Computed values

The etch step (*Ge)3GeBr + HF(g) → (*Ge)3GeF + HBr(g) (HF replacing Br) on Ge(111) with one Br on each top Ge atom (in-plane supercell area: 1.25 nm2) was studied in r2SCAN+rVV10, where its ZPE(TS) − ZPE(adsorbed state) equals -0.10 eV, its ZPE correction to the transition-state energy (vs. separated reactants) equals -0.07 eV, its ΔZPE of adsorption before reaction equals 0.03 eV and its ZPVE correction to ΔE_rxn (separated products relative to separated reactants) equals -0.06 eV.